Computed values

crystal, symmetry, case, method, result
iridium, No. 225, "Ti on one Ir site paired with O displaced from the center of a second, vacant Ir site, separated by 2.81 Å, their lattice sites by 2.72 Å, 1 host atom adjacent to both, 3 Ir around O, 108-site supercell", DFT-r2SCAN, change in total relaxation volume on association of the two defects 0.1 Å3; largest displacement among the host lattice atoms 0.12 Å; partial charge on titanium from Bader analysis 1.59 e; d_min(Ti-Ir) 2.66 Å; off-centre shift of titanium relative to its lattice site 0.07 Å; partial charge on oxygen from Bader analysis -0.81 e
Al, Fm-3m, "H-N pair (interstitial H and interstitial N), 108-site supercell, 2.30 Å apart, sharing 2 host neighbours, H beside 4 Al, N beside 4 Al", DFT-r2SCAN, change in total relaxation volume on association of the two defects -0.1 Å3; largest displacement among the host lattice atoms 0.18 Å; partial charge on hydrogen from Bader analysis -1.07 e; d_min(H-Al) 1.76 Å; partial charge on nitrogen from Bader analysis -2.44 e; d_min(N-Al) 1.85 Å
copper, No. 225, "Cl_Cu + H_i defect complex, 108-site cell, d_pair = 4.03 Å, 1 host neighbor in common, CN(H–Cu) = 6", DFT-r2SCAN, change in total relaxation volume on association of the two defects 0.1 Å3; largest displacement among the host lattice atoms 0.11 Å; partial charge on chlorine from Bader analysis -0.61 e; d_min(Cl-Cu) 2.53 Å; off-centre shift of chlorine relative to its lattice site 0.12 Å; partial charge on hydrogen from Bader analysis -0.28 e
ruthenium metal, No. 194, "complex formed by two interstitial carbon atoms, supercell: 96 sites, separation: 4.28 Å, shared host neighbors: none, Ru neighbors of each C: 6", DFT-r2SCAN, change in total relaxation volume on association of the two defects 0.1 Å3; largest displacement among the host lattice atoms 0.11 Å; partial charge on carbon from Bader analysis -0.84 e; d_min(C-Ru) 2.00 Å
copper dialuminide, No. 140, "C_i-H_i defect pair, 96-site supercell of the θ phase, d(C–H) = 1.13 Å, 2 host atoms adjacent to both, CN(C–Al) = 4, CN(H–Al) = 2", DFT-r2SCAN, change in total relaxation volume on association of the two defects 0.1 Å3; largest displacement among the host lattice atoms 0.52 Å; partial charge on carbon from Bader analysis -2.01 e; d_min(C-Al) 1.98 Å; partial charge on hydrogen from Bader analysis -0.20 e; d_min(H-Al) 1.85 Å
metallic rhodium, No. 225, "N_i-O_i defect pair, supercell: 108 sites, separation: 4.14 Å, shared host neighbors: none, Rh neighbors: 6 for N, 4 for O", DFT-r2SCAN, change in total relaxation volume on association of the two defects -0.2 Å3; largest displacement among the host lattice atoms 0.27 Å; partial charge on nitrogen from Bader analysis -0.88 e; d_min(N-Rh) 2.00 Å; partial charge on oxygen from Bader analysis -0.85 e; d_min(O-Rh) 1.91 Å
molybdenum, No. 229, "pair of Ti atoms, each substituting for Mo,, 108-site supercell, pair separation 4.47 Å, lattice-site separation 4.46 Å, 2 common host neighbors", DFT-r2SCAN, change in total relaxation volume on association of the two defects 0.1 Å3; largest displacement among the host lattice atoms 0.02 Å; partial charge on titanium from Bader analysis 1.20 e; d_min(Ti-Mo) 2.74 Å; off-centre shift of titanium relative to its lattice site 0.00 Å
NiSi, Pnma, "Pt-Pt pair (Pt on Ni's site), MnP type structure, 96-site supercell, 2.82 Å apart, on lattice sites 2.69 Å apart, sharing 2 host neighbours", DFT-r2SCAN, change in total relaxation volume on association of the two defects 0.1 Å3; largest displacement among the host lattice atoms 0.14 Å; partial charge on platinum from Bader analysis -1.58 e; d_min(Pt-Si) 2.37 Å; off-centre shift of platinum relative to its lattice site 0.07 Å